Simulation summary

Q: What does OFR2 give for TiRhGa in P6₃/mmc, No. 194?
A: The energy of formation is -0.74 eV per atom.

Q: What does SevenNet-l3i5 (machine-learned potential) give for MgGa2S3Se in P1?
A: The energy of formation is -0.87 eV per atom.

Q: What does MS1 give for Ti₂Cu₃Ag in P-6m2, No. 187?
A: The energy of formation is -0.07 eV per atom.

Task: estimate the N12 result for AlAsSe3 in C2/m (remark: doubtful: it includes the strain energy of another functional's geometry).
Answer: energy of formation -0.35 eV per atom